Q: What does r2SCAN+D4 give for Sc₂CI₂ [R3̄m]?
A: The theoretical least direct gap is 1.37 eV.

Q: What does r2SCAN+rVV10, from the optical spectrum give for TlPr4Te3 [I4/mmm]?
A: The plasma energy of the free electrons is 3.00 eV.

Q: What does HSE06 give for Y2CF2 [P-3m1]?
A: The theoretical band gap is 1.9 eV.

Q: What does r2SCAN give for Na₂BaGeO₄ [I4̄2m]?
A: The formation energy is -2.2 eV/atom.